First-principles data

According to r2SCAN+rVV10, a bilayer of SnSSe (S-Sn-Se from the bottom) on GaSe in AbbA CaB stacking (sites lettered from the bottom, anions in capitals, strained to a common lattice) (remark: not checked against measurements) has a relative energy (AbbA BcA stacking taken as zero) of 6.95 meV per unit cell, a perpendicular distance between facing atomic planes of neighbouring layers of 3.176 angstrom, a dipole potential step (upper vacuum relative to lower vacuum) of 264.6 mV, an in-plane rigid-layer mode frequency of 14.3 cm-1, an interlayer breathing mode of rigid layers of 26.0 cm-1 and a bottom-to-top interlayer electron transfer Δn of 1.25 ×10¹² cm⁻².

At the r2SCAN+rVV10 level, a bilayer of HfSSe (S-Hf-Se from the bottom) on GaSe with its upper layer shifted 5/6 of the cell's long diagonal from AbbA AbC stacking (letters read from the bottom, capitals for anions, all layers strained to one lattice, AbbA BcA stacking at 1/3) (remark: not checked against measurements) shows a relative energy (AbbA BcA stacking taken as zero) of 45.48 meV per unit cell, a perpendicular distance between facing atomic planes of neighbouring layers of 3.523 angstrom and a dipole potential step (upper vacuum relative to lower vacuum) of -120.6 mV.

At the HSE06-D3(BJ) on r2SCAN+rVV10 geometries level, a parallel bilayer of CdI2-type ZnCl2 on GaS in AbbA CaB stacking (stacking notation starts at the bottom, capitals mark anions, common in-plane lattice imposed on the layers) (remark: not checked against measurements; sensitive to the layer spacing, which this method didn't relax) shows a relative energy (AbbA BcA stacking taken as zero) of 0.03 meV per unit cell.